Computed values

When a Zn atom (neighbours O at 1.87, 1.89 and 1.90 Å; nearest metal In at 2.99 Å; 2.36 Å from the defect) at an O vacancy holding one H (charge 0; as H on metal; the missing O was bonded to 2 In and 1 Zn; nearest metals In at 1.9 Å, In at 2.2 Å, Zn at 2.4 Å, Ga at 3.4 Å and Ga at 3.6 Å) in InGaZnO₄ with an amorphous structure is calculated with LAK on r2SCAN geometries (remark: not checked against measurements; a learned potential made the glass; it may ionize in a larger cell; the isotropic part lacks core polarization; this form is never the stable one in HSE06), the isotropic value of the ⁶⁷Zn hyperfine A tensor is 48.9 MHz, the smallest-magnitude principal component of the zinc-67 hyperfine interaction is 42.0 MHz, the ⁶⁷Zn hyperfine principal value (intermediate in magnitude) is 45.1 MHz and the largest-magnitude ⁶⁷Zn A-tensor principal component is 59.7 MHz. We ran RPBE on the (112) twin in C54 TiSi₂ (with a the shortest axis and c the longest) (remark: not checked against measurements) and found that its work of separation, W_sep is 2.68 J m-2. When the surface reaction SiF₃CH₃_ads → CH₃_ads + SiF₃_ads over Mo(110) is calculated with optB88-vdW//rev-vdW-DF2 (remark: the same calculation in rev-vdW-DF2 missed its lab check; the saddle is mainly another motion than the bond's breaking), the Ea from the adsorbed reactant is 0.52 eV and the ETS − E(gas-phase reactant) is 0.11 eV. When the gas-phase oxidative addition Ru(dmbd)(CO)2 + Si2H6 → Ru(SiH3)2(dmbd)(CO)2 (dmbd: 2,3-dimethylbutadiene) is calculated with ωB97X-D3(BJ) (remark: the bond is only partly broken in the product), the d(Si–Si) of the cleaved bond in the product is 2.80 Å, the Mayer BO of the ruptured Si-Si bond at the product geometry is 0.29, the Ru-Si distance (shorter new bond in the product) is 2.42 Å, the Ru-Si Mayer bond order (shorter new bond in the product) is 0.70, the Ru-Si distance (longer new bond in the product) is 2.43 Å and the Ru-Si Mayer bond order (longer new bond in the product) is 0.68. When the Cl⁻ + MoH₂Cl₃⁺ (rearranged) ion-pair channel of gas-phase MoH₂Cl₄ under electron impact is calculated with ωB97M-V//ωB97X-D3(BJ) (remark: not checked against measurements; the neutral has a lower form), the thermochemical reaction threshold ΔE(0 K) is 6.58 eV. We ran r2SCAN+rVV10 on the etch step (*O)SiCl3 + HCl(g) + H2O(g) → *OH + H2O(g) + SiCl4(g) (HCl breaking the last Si-O back bond, with H2O as the proton's relay; once the site has reacted with 2 HCl) on amorphous SiO₂ surface with a coverage of 4.1 OH/nm² (site: Si, initial bonds: O 1.61 Å, Cl 2.01 Å, Cl 2.03 Å, Cl 2.04 Å, bond broken: 1.61 Å, cell area: 1.45 nm²) (remark: a proton is already shared or passed in the adsorbed state; one patch of a glass that a learned potential made; one site of one small amorphous model; the surface is metastable, as it has a lower form) and found that its ΔE_ZPE, adsorbed reactant to TS is 0.05 eV and its ZPE correction to the coadsorption energy of both molecules before reaction is 0.19 eV. We ran DD-PBE0 + transition-state theory with r2SCAN prefactors on O-site vacancy in the amorphous phase of Ga₂O₃ (180-atom model no. 5) (remark: a learned potential made the glass; not checked against measurements) and found that its activation energy of the defect diffusion coefficient, charge +2, 100–400 °C is 2.17 eV and its log D0 (base 10, D0 in cm²/s) from the Arrhenius relation D = D0 exp(-Ea/kT), q = +2, 100 to 400 °C is -0.3. When a vacuum-separated HfO₂ (100) slab containing 6 cation planes and constructed from the non-centrosymmetric orthorhombic structure (space group Pca2_1) (polar axis [001], H₂O-covered surfaces (4 H₂O/25 Å² each)) is calculated with PBEsol on r2SCAN+rVV10 geometries (remark: not checked against measurements), the excess energy over the bulk monoclinic (P21/c) polymorph and free H₂O molecules at 0 K is -226.7 meV per cation and the energy of the parent bulk crystal relative to the bulk monoclinic (P21/c) phase is 60.0 meV per cation. When the band of the O-H stretch of OH bonded to two Al (the lower in wavenumber of 2 such; one mode per cell) at the reacting site before the step O-H* + SiMe3Cl → O-SiMe3* + HCl on hydroxylated α-Al₂O₃(0001) slab bearing 15.3 bridging OH per square nanometer of surface (A_cell = 1.4 nm²) is calculated with HSE06-D3(BJ) (remark: such values missed their lab check in r2SCAN+rVV10), the harmonic vibrational wavenumber ν̃ is 3877 1/cm. When interstitial O in amorphous In-Ga-Zn oxide (In:Ga:Zn = 4:1:1) (at a site where it rests at charge 0 as a peroxide ion, with O bonded to Ga at 1.94 Å, Zn at 2.11 Å, In at 2.47 Å, and O bonded to In at 2.25 Å, In at 2.29 Å) is calculated with r2SCAN (remark: a learned potential made the glass; not checked against measurements, and a related check on crystals missed; a single hole may be bound too weakly; one site in one model), the trap depth Ec − Et (−/0) is 0.67 eV, the trap depth Ec − Et (2−/−) is 0.41 eV, the trap level Et − Ev (−/0) is 0.55 eV and the trap level Et − Ev (2−/−) is 0.81 eV. When W-substitutional Ir in freestanding ML 2H-WS₂ is calculated with r2SCAN+rVV10 + SOC (remark: such values missed their lab check), the trap level Et − Ev (−/0) is 1.20 eV, the trap depth Ec − Et (−/0) is 0.51 eV and the charge-state transition energy E(0/-1) on the absolute vacuum scale is -4.52 eV. When the aqueous conversion of [Fe(C7H6N2)(OH)(H2O)4]²⁺ (octahedral, sextet, ligand bound by 1 ring N, protonated at ring N) to [Fe(C7H6N2)(OH)(H2O)3]²⁺ (trigonal bipyramidal, sextet, ligand bound by 1 ring N, protonated at ring N) (balanced by liquid water; ligand, in any protonation state: benzimidazole) is calculated with LC-ωPBE-D3(BJ)/SMD//B3LYP-D4 with no outer waters (remark: not checked against measurements), the standard free energy change ΔG° at 25 °C is 12.0 kJ mol⁻¹. We ran r2SCAN-D4//ωB97X-D3(BJ) on the process ZnFBr(g) + e⁻ → ZnBr(g) + F⁺(g) + 2e⁻ (remark: not checked against measurements) and found that its thermochemical reaction threshold ΔE(0 K) is 22.61 eV. We ran rev-vdW-DF2 on the reaction Al(N(CH3)2)(hfac)* → Al(N(CH3)2)* + hfac* on Al-terminated θ-CuAl2(001) (hfac: hexafluoroacetylacetonate) (remark: this method puts whole depositions too far uphill; the surface itself rearranges) and found that its ΔE of reaction with adsorbates at infinite separation is 0.30 eV. We ran PBEsol + harmonic transition-state theory on rescaled r2SCAN geometries and vibrations on N migration by the interstitial mechanism in RuAl (Pm-3m) (under 1 bar of N2, as if the solution stayed dilute and no compound formed) (remark: not checked against measurements) and found that its common logarithm of the permeability coefficient in atoms per metre per second at 100 °C is -11.8, its common logarithm of the permeability coefficient in atoms per metre per second at 400 °C is 1.5 and its common logarithm of the permeability coefficient in atoms per metre per second at 800 °C is 7.8. When the etch step (*Si)2(*SiH)SiF + HF(g) + NH3(g) → (*Si)(*SiH)SiF2 + *SiH + NH3(g) (HF breaking the Si-Si back bond, with NH3 as the proton's relay) on mono-H-terminated Si(100)-(2×1) (one H bonded to each dimer atom) (A = 1.18 nm² per surface cell) is calculated with HSE06-D3(BJ)//r2SCAN+rVV10 (remark: not checked against measurements), the co-adsorption energy of both molecules before reaction (negative if bound) is -0.93 eV, the ΔE_rxn (separated reactants → separated products) is -0.64 eV, the reaction energy from the separated reactants to the adsorbed products, before desorption is -0.92 eV and the desorption energy (E_des) of the gas-phase product is 0.28 eV. We ran r2SCAN on the vacancy-hydrogen pair (V_O–Hᵢ) in zircon-type ZrSiO₄ (charge -1, C1 symmetry, local vibrational mode: the highest of 2) and found that its ω_harm is 1484 1/cm. When the aluminum-carbon pair (Al_Si–C_Si) in β-trisilicon tetranitride (charge 0, spin 1/2, about C1 symmetry, nucleus: Si with 4 N at 1.72 to 1.74 Å, 1.72 Å from the atom with the most spin, the lower in isotropic coupling's size of 2 such) is calculated with HSE06, the net unpaired spin inside the atomic Voronoi polyhedron is 0.011 electrons, the integrated s spin density inside the atomic PAW sphere is -0.003 electrons, the integrated p spin density inside the atomic PAW sphere is -0.005 electrons and the atomic d spin population ρd (PAW sphere) is 0.010 electrons. When a C dangling bond (backed by three Si) (charge -1; 0.7 Å into the 4H-SiC from the interface at the C face (000-1) of 4H-SiC; nearest its centre are C at 0.0 Å, Si at 1.8 Å and Si at 1.8 Å) in a stack of model 3 of a 4H-SiC slab with SiO₂-covered polar surfaces is calculated with PBEsol on HSE06 geometries (remark: atoms' shifts narrowly missed their lab check; one small model of the interface), the defect-induced initial-state Si 2p core-level shift for one atom 3.5 Å from the defect center is -0.52 eV and the defect-induced initial-state O 1s core-level shift for one atom 3.5 Å from the defect center is -0.60 eV. When the N-O interstitial pair in Cu (copper) (Fm-3m) (supercell with 108 lattice sites) is calculated with r2SCAN, the N–O separation in the most stable configuration found is 3.71 Å. We ran harmonic transition-state theory on RPBE//rev-vdW-DF2 on the reaction Ir(acac)3* → Ir(acac)2* + acac* on Ir(111) precovered with 3.7 NH per nm² (1.61 nm² cell, acac: acetylacetonate) (remark: the search may have missed a lower arrangement of the layer; may be too fast, as any rise to the separated fragments isn't counted; the reactant is unbound in this method, so this means little) and found that its log10 of the forward rate constant in s⁻¹ at 200 °C is -34.2, its log10 of the forward rate constant in s⁻¹ at 300 °C is -26.5 and its log10 of the forward rate constant in s⁻¹ at 400 °C is -21.1. We ran harmonic transition-state theory on RPBE//rev-vdW-DF2 on the reaction NH₃* + O* → NH₂* + OH* on the Al/Rh-terminated RhAl(110) surface and found that its log10 of the forward rate constant in site⁻¹ s⁻¹ at 200 °C and unit coverages is 4.2, its log10 of the forward rate constant in site⁻¹ s⁻¹ at 300 °C and unit coverages is 5.5, its log10 of the forward rate constant in site⁻¹ s⁻¹ at 400 °C and unit coverages is 6.5 and its log10 kb (s⁻¹ per site, unit coverages) at 300 °C is 9.3. When the nitrogen-fluorine pair (N_Ge–Fᵢ) in Ge (germanium) (at the measured lattice, charge 0, atom: F with 1 Ge at 1.80 Å, part of the defect) is calculated with PBEsol ΔSCF on r2SCAN geometries (remark: such values missed their lab check, which had only other elements; one k-point can split like atoms by about 0.3 eV), the ΔEB(F 1s) relative to F_i (q = -1) is 1.96 eV. When the reaction 2 RuCp2(g) + 3 SiH3N(CH3)2(g) → Ru2Si3(s) + 3 CH3NCH2(g) + 10 C2H2(g) + 6 H2(g) is calculated with RPBE//rev-vdW-DF2 (remark: this method missed its lab check, putting depositions too far uphill), the ΔEel for the reaction is 19.95 eV, the reaction free energy at 200 °C with each gas at 1 bar is 8.23 eV, the reaction free energy at 300 °C with each gas at 1 bar is 6.11 eV and the reaction free energy at 400 °C with each gas at 1 bar is 3.97 eV.